Simulation summary

Q: What does r2SCAN+rVV10 give for a (10-10)-oriented surface of TlW3Te3 (thallium tungsten telluride) (P63/m, no. 176)?
A: The work function is 3.57 eV.

Q: What does r²SCAN give for a (10-10)-oriented surface of LaAl3 intermetallic (P63/mmc, no. 194)?
A: The work function is 3.18 eV.

Task: estimate the r²SCAN result for a (210)-oriented surface of Sc2MnRh intermetallic (Fm-3m, no. 225).
Answer: work function 3.32 eV

Task: estimate the r2SCAN+rVV10 result for a (001)-oriented surface of Y5Te4Se4 (C2/m, no. 12).
Answer: work function 6.85 eV

Q: What does r²SCAN give for the (130) surface of MoIr5Pt3 (Imm2)?
A: The work function is 5.40 eV.

Task: estimate the r²SCAN result for a (010)-oriented surface of CsSrRu4As4 (cesium strontium ruthenium arsenide) (Cmmm, no. 65).
Answer: work function 1.61 eV

Q: What does PBEsol give for the (111) surface of ZrIn (Cmcm)?
A: The work function is 4.27 eV.

Task: estimate the r²SCAN result for a (310)-oriented surface of Sc5ON4 (I4/m, no. 87).
Answer: work function 2.01 eV

Task: estimate the r²SCAN result for a (20-21)-oriented surface of Sc3Pt intermetallic (P63/mmc, no. 194).
Answer: work function 3.49 eV

Q: What does r²SCAN give for a (102)-oriented surface of Cu3Ga2Al2 intermetallic (P4/mmm, no. 123)?
A: The work function is 4.42 eV.

Q: What does r2SCAN+rVV10 give for a (0001)-oriented surface of InHf3S6 (indium hafnium sulfide) (R-3, no. 148)?
A: The work function is 3.99 eV.

Task: estimate the r²SCAN result for a (2-21)-oriented surface of ScTi5N4 (scandium titanium nitride) (P-1, no. 2).
Answer: work function 3.17 eV

Q: What does r²SCAN give for a (110)-oriented surface of Ta2NbCo3Si3 (tantalum niobium cobalt silicide) (Pnma, no. 62) (no spin)?
A: The work function is 4.54 eV.

Task: estimate the r2SCAN+rVV10 result for a (110)-oriented surface of Ca2Ir intermetallic (Fm-3m, no. 225).
Answer: work function 2.81 eV

Task: estimate the LDA result for a (001)-oriented surface of Sc2TaNb20S40 (scandium tantalum niobium sulfide) (P-1, no. 2).
Answer: work function 5.35 eV

Task: estimate the r²SCAN result for a (10-11)-oriented surface of FeMoN2 (iron molybdenum nitride) (P63/mmc, no. 194).
Answer: work function 4.45 eV

Task: estimate the r²SCAN result for a (102)-oriented surface of FeB-type YPt.
Answer: work function 3.28 eV

Task: estimate the r²SCAN result for a (001)-oriented surface of PdSe (palladium selenide) (P42/mmc, no. 131).
Answer: work function 5.42 eV

Task: estimate the r2SCAN+rVV10 result for a (11-20)-oriented surface of LaGe2 (lanthanum germanide) (P6/mmm, no. 191).
Answer: work function 3.54 eV

Q: What does r²SCAN give for a (10-16)-oriented surface of SmPd2Pb intermetallic (P63/mmc, no. 194)?
A: The work function is 3.37 eV.

Task: estimate the PBEsol result for a (110)-oriented surface of ScHfOs2 intermetallic (Fm-3m, no. 225).
Answer: work function 4.40 eV

Task: estimate the r²SCAN result for a (110)-oriented surface of Co3Si (cobalt silicide) (Fm-3m, no. 225).
Answer: work function 4.95 eV

Task: estimate the r²SCAN result for the (105) surface of TmRh2Ge2 (I4/mmm).
Answer: work function 4.10 eV

Q: What does r²SCAN give for a (011)-oriented surface of NiIr intermetallic (Pnma, no. 62)?
A: The work function is 4.71 eV.